Within DFT-r2SCAN, CoNiSe2 (R-3m, #166) (remark: without LO-TO splitting) is found to have a top zone-centre optical mode of 330 cm^-1.
Within DFT-PBEsol, BiAgCd (P63mc, #186) (remark: without LO-TO splitting) is found to have a top zone-centre optical mode of 127 cm^-1.